4H-SiC, Mo substitutional on C, lattice site of multiplicity 2 and Wyckoff letter b, bonded to 4 Si, bond lengths averaging 1.88 Å by DD-RSH-CAM => distance from the Mo atom to its nearest neighbour, C (charge +3) 2.16 Å, displacement of the Mo atom from the lattice site (charge +3) 1.64 Å, distance from the Mo atom to its nearest neighbour, Si (charge +2) 2.19 Å, displacement of the Mo atom from the lattice site (charge +2) 1.57 Å, distance from the Mo atom to its nearest neighbour, Si (charge +1) 2.20 Å, displacement of the Mo atom from the lattice site (charge +1) 1.25 Å